First-principles data

crystal & space group & case & theory & remark & result \\
\hline
Mn2Fe3Ni5 & #10 & neutral Mn_Ni (site 3 of 3), supercell of 30 atoms & DFT-PBEsol & doubtful & spin polarization around the Fermi energy -8.84 %; total magnetic moment per cell 30.37 μ_B; maximum local spin moment 2.551 μ_B \\
SnBiSe & #156 & neutral B_i, 24-atom cell, μi = μi(pure element) & optB88-vdW & doubtful: it includes the strain energy of another functional's geometry & defect formation enthalpy ΔHf 2.81 eV \\
LaRuSbO6 & P312 & - & DFT-PBEsol & - & Voigt–Reuss–Hill shear modulus 51.57 GPa; aggregate Young's modulus Y (VRH) 138.1 GPa; c11 246.9 GPa; c12 136.4 GPa; c13 102.0 GPa; c33 162.1 GPa \\
LuF3 & Pm-3m & neutral F vacancy, 32-atom cell, Lu-rich & DFT-r2SCAN & - & defect formation enthalpy ΔHf 1.19 eV \\
Hf2Zr2S7Se & Cm & - & rev-vdW-DF2 & - & formation enthalpy -1.67 eV/atom \\
Zr4Ti4CuAg3 & #8 & - & DFT-r2SCAN & - & crystallographic density Dx 6.974 g/cm^3; mean nearest-neighbor separation 2.816 angstrom; a-axis length 8.840 angstrom; cell length b 8.833 angstrom; c-axis lattice parameter 6.163 angstrom; conventional-cell β 111.0 deg \\
ordered Cd0.8Zn0.2S0.8Te0.2 & #44 & neutral V_S (site 4 of 4), 30-atom cell, μi = μi(pure element) & BEEF-vdW & doubtful: it includes the strain energy of another functional's geometry & defect formation enthalpy ΔHf 2.35 eV \\
(100) Zn6S5Se surface & #5 & 11.5 Å slab & Stillinger-Weber (force field) & - & specific surface energy 1.16 J/m^2 \\
(100) Zr2PtSi2 surface & #71 & 7.6 Å slab & DFT-r2SCAN & - & mean nearest-neighbor separation 2.548 angstrom; film thickness measured between the outermost atomic centers 5.697 angstrom; shortest nearest-neighbor distance 2.352 angstrom \\
BaAuIn2Ge & #107 & neutral In_Au, supercell of 25 atoms & DFT-HSE06 & - & density of electronic states g(E) within roughly 0.4 eV on either side of the Fermi level 0.261 states/eV per atom \\
TiMn2Al & Fm-3m & - & DFT-r2SCAN & doubtful & density of electronic states g(E) within roughly 0.2 eV on either side of the Fermi level 0.543 states/eV per atom; mean Fermi velocity ⟨vF⟩ 2.886 10⁵ m/s; spin polarization around the Fermi energy 12.81 %; maximum local spin moment 2.438 μ_B \\
BiGaSnTe & R3m & - & r²SCAN+rVV10 & - & density of electronic states g(E) within roughly 0.4 eV on either side of the Fermi level 0.087 states/eV per atom \\
InVO4 & #88 & - & DFT-r2SCAN & - & c44 32.02 GPa; Poisson's ratio (Hill) 0.382; longitudinal wave velocity of the polycrystalline aggregate 6.216 km/s; transverse elastic wave velocity in the polycrystal 2.718 km/s; elastic-constant Debye temperature TD 410.9 K \\
LaScNi2Si2 & P-3m1 & - & DFT-PBEsol & - & lowest optical phonon frequency at Γ (imaginary shown as negative) 104.1 cm^-1 \\
(100) ordered Cd0.4Zn0.6S0.8Se0.2 surface & #44 & 7.9 Å slab & DFT-HSE06 & - & calculated band-gap energy 2.87 eV \\
FePt2Ni8 & C2/m & - & DFT-PBEsol & - & a-axis length 12.84 angstrom; cell length b 3.585 angstrom; c-axis lattice parameter 5.672 angstrom; crystallographic density Dx 12.11 g/cm^3; mean nearest-neighbor separation 2.449 angstrom; conventional-cell β 106.0 deg \\
Ba2MgBi2 & #36 & - & DFT-HSE06 & - & calculated band-gap energy 0.91 eV \\
Pb4GeSe5 & #79 & - & SevenNet-0 (machine-learned potential) & without LO-TO splitting & ω_max(Γ) 169 cm^-1 \\
Ti3Pt2PdZn2Al & #38 & - & DFT-PBEsol & - & lowest optical phonon frequency at Γ (imaginary shown as negative) 80.66 cm^-1 \\
Mn4Co3 & #148 & - & DFT-r2SCAN & - & density of electronic states g(E) within roughly 0.4 eV on either side of the Fermi level 0.795 states/eV per atom; spin polarization around the Fermi energy 57.06 %; maximum local spin moment 3.633 μ_B \\
(110) CaLaAuZn surface & #216 & 5.2 Å slab & DFT-r2SCAN & - & specific surface energy 0.79 J/m^2 \\
CV2 & #164 & In_V, sublattice concentration 1/18 & DFT-PBEsol & - & substitution energy 3.32 eV \\
Sn4PtS8Se2 & P3m1 & As substituting for Se (next to 3 Pt), 1 in 6 & HSE06+D3(BJ) & doubtful: it includes the strain energy of another functional's geometry & substitution energy 0.96 eV \\
TaW4S9Te & #160 & neutral F_i, supercell of 45 atoms & rVV10 & doubtful: the cells may differ in a second way, such as a distortion that only some of them made, so their differences needn't come from the stated change & density of electronic states g(E) within roughly 0.4 eV on either side of the Fermi level 0.210 states/eV per atom \\